Simulation summary

Q: What does r²SCAN+rVV10 give for Cu2WS4(001) (I-42m) with an Au(100) (Fm-3m) overlayer (remark: this method failed a lab check: work of separation)?
A: The work of interfacial separation is 0.661 J/m2.

Q: What does r²SCAN+rVV10 give for Pm-3m BaZrO3(100) on I-4 ZnGa2Te4(100)?
A: The work of interfacial separation is 0.300 J/m2, the shortest distance across the interface is 2.89 Å and the dipole potential step across the interface is -1.13 eV.